First-principles data

When tungstenite (tungsten disulfide) in P63/mmc, No. 194 (ε_biaxial = +2.4%, strain plane (0001)) is calculated with PBE+D3(BJ), the lattice parameter a is 3.229 Å and the lattice parameter c is 12.04 Å. In the lab, unstrained WS2 (hexagonal, P63/mmc) shows a = 3.155, c = 12.35 Å.